Simulation summary

r²SCAN+rVV10 run on RbAgCmTe3 (space group Cmcm) finished: net magnetic moment = 0.00 μB per formula unit
r2SCAN meta-GGA run on Ba(SeH)F (space group Amm2) finished: average net Bader charge per Ba atom = 1.61 e, average net Bader charge per H atom = -0.08 e, average net Bader charge per Se atom = -0.67 e, average net Bader charge per F atom = -0.86 e
r²SCAN+rVV10 run on C₁₄H₁₁NO₃ (space group P2₁) finished: elastic tensor component C44 = 4.2 GPa, elastic tensor component C55 = 2.9 GPa, elastic tensor component C66 = 4.2 GPa, elastic tensor component C15 = -1.1 GPa, elastic tensor component C25 = -2.4 GPa, elastic tensor component C35 = 1.3 GPa
r²SCAN+rVV10 run on LaPS₄ (space group P2₁/m) finished: electron DOS effective mass = 0.71 m0, conduction-band effective DOS at room temperature = 1.5e+19 per cm³, ΔE to next CB = 0.82 eV, hole eff. mass = 1.5 m0, valence-band density-of-states effective mass = 2.2 m0, 300 K effective density of valence-band states N_V = 8e+19 per cm³
r2SCAN meta-GGA run on Y₂HfN₃ (space group Immm) finished: shear modulus of elasticity = 152 GPa, elastic modulus (E) = 364 GPa, Poisson's ratio σ = 0.20, density = 8.22 g/cm³, K = 203 GPa, Ranganathan–Ostoja-Starzewski anisotropy index = 0.02
r2SCAN meta-GGA run on Ti₄MnGa₃ (space group Pmm2) finished: ρ × λ (worst axis) = 143 ×10⁻¹⁶ Ω m², spin polarization of the current = 6 %
r2SCAN meta-GGA run on Cu2BeSiS4 (space group I-42m) finished: electric field gradient (EFG) V_zz at copper nuclei = -2.98 ×10²¹ V/m², EFG asymmetry parameter η at the Cu site = 0.00, Cu quadrupolar coupling constant C_Q (absolute value) = 15.9 MHz, Cu NQR frequency ν_NQR (highest line) = 7.93 MHz, electric field gradient (EFG) V_zz at beryllium nuclei = 0.147 ×10²¹ V/m², EFG asymmetry parameter η at the Be site = 0.00
r2SCAN meta-GGA run on SrCa₂Ag₄ (space group Immm) finished: mean Bader basin volume V_Bader of Sr = 20.7 Å^3, mean Bader basin volume V_Bader of Ca = 16.3 Å^3, mean Bader basin volume V_Bader of Ag = 33.6 Å^3